Calculated properties

A F–Nb defect pair (FO–NbZr) in monoclinic ZrO2 (space group P2_1/c) (charge 0, spin 1, on the O site with 3 Zr at a mean 2.09 Å, about C1 symmetry, nucleus: Zr with 7 O at 2.06 to 2.27 Å, 3.38 Å from the atom with the most spin) was studied in HSE06 (remark: hardly checked against measurements for such a metal; the isotropic part is numerically unsure by about 3 MHz; the isotropic part lacks core polarization), where its ⁹¹Zr principal hyperfine coupling constant of smallest magnitude equals -3.52 MHz, its ⁹¹Zr principal hyperfine coupling constant of intermediate magnitude equals -4.10 MHz and its largest-magnitude principal value of the ⁹¹Zr hyperfine tensor equals -4.37 MHz. Within HSE06, N on O's site next to Sr on Hf's site in HfZrO4 (space group Pc) (polar orthorhombic phase, Hf and Zr in alternate (001) planes, charge +2, spin 1/2, on the O site with 2 Hf and 1 Zr at a mean 2.11 Å, about C1 symmetry, nucleus: Zr with 7 O at 2.05 to 2.44 Å, 3.3 Å from the atom with the most spin) (remark: the isotropic part is numerically unsure by about 3 MHz; the isotropic part lacks core polarization) is found to have a ⁹¹Zr principal hyperfine coupling constant of smallest magnitude of -12.1 MHz, a ⁹¹Zr principal hyperfine coupling constant of intermediate magnitude of -12.3 MHz and a largest-magnitude principal value of the ⁹¹Zr hyperfine tensor of -18.4 MHz.